## PtZrSiGe in Pmm2, #25
DFT (PBE) results
remark: doubtful: it includes the strain energy of another functional's geometry
ΔEf: -0.60 eV atom⁻¹

## Al4ZnNi in I422, #97, silver on the zinc site (Ag_Zn), 1-in-4 replacement
DFT (PBEsol) results
substitution energy: 0.31 eV

## B3NP2 in Imm2, #44, (100) surface, film 9.0 angstroms in thickness
DFT (PBEsol) results
valence band maximum below the vacuum level: 5.66 eV

## CrGeTe2 in Pnnm, #58, (001) surface, film 6.1 angstroms in thickness
DFT (PBE) results
mean density of states in a window of roughly ±0.2 eV centred on EF: 0.473 states/eV per atom
spin polarization P close to the Fermi level: 72.38 %
largest single-site spin moment (m_max): 3.486 Bohr magnetons

## PtYSb in F-43m, #216, germanium on the antimony site (Ge_Sb), 25% Ge substitution
r2SCAN meta-GGA results
cell length a: 6.548 Å
average bond length at the dopant site (4 nearest neighbors): 2.802 Å
relative variation of the volume per atom: -1.661 %

## L11 PtCu in R-3m, (11-20) surface, 9.6 Å film
r2SCAN meta-GGA results
remark: doubtful: it includes the strain energy of another functional's geometry
surface energy: 2.08 J m-2

## ordered AgAsS1.5TeSe0.5 in Cm, #8
r2SCAN meta-GGA results
mean density of states in a window of roughly ±0.4 eV centred on EF: 0.161 states/eV per atom

## SnMnCu2 in Cmcm, #63
DFT (PBEsol) results
ΔEf: 0.06 eV atom⁻¹

## BiLi3 in P6_3/mmc, #194, (0001) surface, film 8.5 angstroms in thickness
PET-MAD-S 1.6 (machine-learned potential) results
surface energy: 0.39 J m-2

## ordered InTe0.5Se0.5, arsenic on the tellurium site (As_Te) in a sheet, 1-in-9 replacement
r2SCAN meta-GGA results
remark: doubtful
vacuum work function: 5.54 eV

## K in Im-3m, #229, (110) surface, film 14.8 angstroms in thickness
vdW-DF2 results
surface energy: 0.19 J m-2
experimental value: K (Im-3m): mean surface energy 0.12 J/m²

## Sn4TeS3 in Pm-3m
PET-OMat-S (machine-learned potential) results
isotropic shear modulus μ (Hill approximation): 22.28 GPa
VRH Young's modulus: 58.58 GPa
highest zone-center phonon frequency of the computed cell: 120.9 cm^-1
Poisson's ratio (Hill): 0.315
polycrystalline longitudinal sound velocity: 3.933 km/s
polycrystalline transverse sound velocity: 2.044 km/s

## NbTiSi4 in Amm2, #38
DFT (PBEsol) results
volume: 14.3 A^3/atom

## BiSbTe3 in R3m, #160, isolated sheet, 2-layer slab
r2SCAN+rVV10 results
remark: doubtful: it includes the strain energy of another functional's geometry
cleavage energy: 0.27 J m-2

## GaAl2As2P in P3m1, (11-20) surface, 5.9 Å film
DFT (PBEsol) results
electron affinity: 5.09 eV

## WTi3C2 in Ima2, #46, boron on the carbon site (B_C) (next to 4 Ti and 2 W), 1-in-8 replacement
PET-OMAD-S (machine-learned potential) results
substitution energy: 0.95 eV